Calculated properties

The reaction Si-F + H2O → Si-OH + HF of one molecule with one Si-F bond in amorphous silicon oxyfluoride (SiOF) whose F atomic fraction is 7% (represented by Si36F8O68) (at one 1.58 Å bond picked as typical, with the attacked Si bonded to F at 1.58, O at 1.60, O at 1.60 and O at 1.63 Å, and the leaving F to 1 Si, before the molecule comes) was studied in r2SCAN+rVV10 (remark: the glass is a bond-switching model), where its Bader charge on the attacked Si atom equals 3.27 e and its QTAIM charge of the leaving F atom equals -0.84 e. Within r2SCAN+rVV10, the reaction Si-N + H2O → Si-OH + H-N of one molecule with one Si-N bond in hydrogenated amorphous silicon nitride (SiN:H) with 20% H (modelled as Si44N62H26) (at one 1.76 Å bond picked as typical, with the attacked Si bonded to 4 N, and the leaving N to 3 Si at angles of 120° and 122° to the bond, at the transition state) (remark: the glass is a bond-switching model; the attacked bond doesn't fully break) is found to have a Bader charge on the attacked Si atom of 3.08 e, a QTAIM charge of the leaving N atom of -2.14 e, a Bader charge of the molecule-derived O of -1.35 e and a net atomic charge of the transferred H from Bader analysis of 0.54 e. The reaction Si-O + H2O → Si-OH + H-O of one molecule with one Si-O bond in OSG (SiCOH) with one methyl group per three Si atoms (modeled as Si30C10O55H30) (at one 1.62 Å bond picked for a low transition state, with the attacked Si bonded to 4 O, and the leaving O to 2 Si at an angle of 122° to the bond, in the product) was studied in r2SCAN+rVV10 (remark: the glass is a bond-switching model), where its Bader charge on the attacked Si atom equals 3.25 e, its QTAIM charge of the leaving O atom equals -1.46 e, its Bader charge of the molecule-derived O equals -1.50 e and its net atomic charge of the transferred H from Bader analysis equals 0.65 e. Within r2SCAN+rVV10, the reaction Si-Si + H2O → Si-OH + H-Si of one molecule with one Si-Si bond in hydrogenated amorphous silicon carbide (SiC:H) with 42% H (modelled as Si40C44H60) (at one 2.49 Å bond picked for a low product, with the attacked Si bonded to 1 H, 2 C and 1 Si, and the leaving Si to 3 C and 1 Si at angles of 98°, 107° and 135° to the bond, at the transition state) (remark: the glass is a bond-switching model) is found to have a Bader charge on the attacked Si atom of 2.35 e, a QTAIM charge of the leaving Si atom of 1.65 e, a Bader charge of the molecule-derived O of -1.31 e and a net atomic charge of the transferred H from Bader analysis of 0.63 e.